First-principles data

formula	symmetry	case	method	remark	work function [eV]
Sn₃Sb₂Se₆	P3̄1m	(101̄0) surface, 12.1 Å film	HSE12s	doubtful: this k-mesh is coarse for a metal	4.6
Pt₂Au	I4/mmm	(110) surface, 4.0 Å film	HSEsol	-	5.8
CaHgSn	P6₃mc	(101̄0) surface, 4.2 Å film	DFT-r2SCAN	-	3.6
Ti₂WSi₂	P4/mbm	(101) surface, 10.6 Å film	DFT-PBEsol	-	4.0
Pd₃PtGe₂	C2/c	(001) surface, 7.6 Å film	HSEsol	doubtful	4.7
TaV2Ru	F-43m	(110) surface, 6.5 Å film	DFT-HSE06	-	4.7
YCo₄Sn₆	I4̄2m	(001) surface, 4.6 Å film	DFT-PBEsol	-	4.6
ZrWGe	Pnma	(100) surface, 14.0 Å film	DFT-PBEsol	-	3.3